CdTe (F-43m) with As on 3.12% of the Te sites (4.5×10²⁰ cm⁻³), periodic array of neutral dopants, at the undoped r2SCAN+rVV10 lattice, no spin-orbit coupling by r2SCAN meta-GGA (remark: the same calculation in HSE06 missed its lab check) => theoretical change in Eg on adding as many holes to the undoped host in jellium 0.014 eV, increase in the absorption threshold energy on adding the same number of holes to the undoped host in jellium 0.261 eV, conductivity effective mass of the undoped host with an equal hole concentration in jellium 0.617 mₑ, ħω_p (unscreened, undoped host with jellium background, equal hole density) 1.00 eV
Si-doped InSb (F-43m, 4.5×10²⁰ cm⁻³, 3.12% of In sites substituted), periodic array of neutral dopants, at the undoped r2SCAN+rVV10 lattice, no spin-orbit coupling by HSE06 on r2SCAN geometries (remark: this method missed its lab check) => theoretical carrier-induced bandgap shift at matched electron density (undoped host, uniform neutralising background) -0.012 eV
Si-doped InSb (F-43m, 9.0×10²⁰ cm⁻³, 6.25% of Sb sites substituted), periodic array of neutral dopants, at the undoped r2SCAN+rVV10 lattice, no spin-orbit coupling by HSE06 on r2SCAN geometries (remark: this method missed its lab check) => theoretical change in Eg on adding as many holes to the undoped host in jellium -0.018 eV, increase in the absorption threshold energy on adding the same number of holes to the undoped host in jellium 0.593 eV, conductivity effective mass of the undoped host with an equal hole concentration in jellium 0.394 mₑ, ħω_p (unscreened, undoped host with jellium background, equal hole density) 1.78 eV